DFT results

Task: estimate the r2SCAN result for copper iron selenide (CuFeSe2) (P-42m).
Answer: DOS near EF (about ±0.4 eV) 0.130 states/eV per atom and maximum atom-resolved spin moment 3.232 μ_B

Task: estimate the SCAN result for AuCu3 (P-6m2).
Answer: DOS near EF (about ±0.4 eV) 0.301 states/eV per atom

Q: What does PBEsol give for a neutral missing Ru atom (VRu) in ruthenium aluminide (RuAl) (P4/mmm) (biaxially strained by -2.4% in the (001) plane, cell of 32 atoms)?
A: The DOS near EF (about ±0.4 eV) is 0.702 states/eV per atom.

Task: estimate the LDA result for ordered LaPd2As0.5P1.5 (Amm2).
Answer: DOS near EF (about ±0.4 eV) 0.311 states/eV per atom and ΔH_mix relative to LaPd2As2 (I4/mmm) and LaPd2P2 (I4/mmm) 1.353 meV/atom

Task: estimate the PBEsol result for ZrTi (C2/m).
Answer: DOS near EF (about ±0.4 eV) 1.352 states/eV per atom

Task: estimate the PBEsol result for KPb2 (Fd-3m).
Answer: DOS near EF (about ±0.4 eV) 0.391 states/eV per atom

Q: What does LDA give for kotulskite (PdTe) (P63/mmc)?
A: The DOS near EF (about ±0.4 eV) is 0.514 states/eV per atom.

Task: estimate the r2SCAN result for NbWMo (P3m1).
Answer: DOS near EF (about ±0.4 eV) 0.467 states/eV per atom

Task: estimate the PBEsol result for a neutral Si vacancy (next to 3 Ge and 1 Si) in Si3GeSn2 (P3m1) (24-atom cell).
Answer: DOS near EF (about ±0.4 eV) 0.212 states/eV per atom

Q: What does r2SCAN give for Nb substituting for Zr (site 2 of 3) in LaZr3Si4 (Pm) (under -0.75% of biaxial strain in the (001) plane (on the ordered crystal's own axes), 16.7% Nb)?
A: The DOS near EF (about ±0.4 eV) is 0.396 states/eV per atom.

Q: What does LDA give for N3Ti2Zr (I4/mmm)?
A: The DOS near EF (about ±0.4 eV) is 0.394 states/eV per atom.

Q: What does revPBE give for MoNTa (P4/nmm)?
A: The DOS near EF (about ±0.4 eV) is 0.280 states/eV per atom.

Q: What does optB88-vdW give for MoS2Se2Sn (P3m1)?
A: The DOS near EF (about ±0.4 eV) is 0.212 states/eV per atom.

Q: What does PBE give for Al2Li3 (R-3m) (+1% in-plane biaxial strain, (0001)-oriented (pseudocubic {111}))?
A: The DOS near EF (about ±0.4 eV) is 0.194 states/eV per atom.

Q: What does PBEsol give for Ge2PbSi (R3m)?
A: The DOS near EF (about ±0.4 eV) is 0.186 states/eV per atom.

Task: estimate the PBEsol+SOC result for Se substituting for Te (next to 1 La and 4 Lu) in a sheet of LuLaTe6 (under +2.4% of biaxial strain in its plane, 16.7% Se) (remark: doubtful).
Answer: DOS near EF (about ±0.4 eV) 0.301 states/eV per atom